Q: What does PBEsol ΔSCF on r2SCAN+rVV10 geometries give for a surface Mo atom (bonded to O and 10 Mo, and to S of the adsorbate; 1.1 Å below the adsorbate-free surface's top heavy atom) beside intact adsorbed MeSH on Mo(110)-(2×1) with 0.5 ML of O in threefold hollow sites (at a coverage of 0.89/nm²) (remark: its lab check passed, but had no case like this; at best metastable, as a reacted form is lower)?
A: The EB(Mo 3d5/2) (EF = 0, calibrated to one experimental line) is 228.05 eV and the binding energy offset of the molybdenum 3d5/2 photoemission peak from the substrate's own peak is 0.15 eV.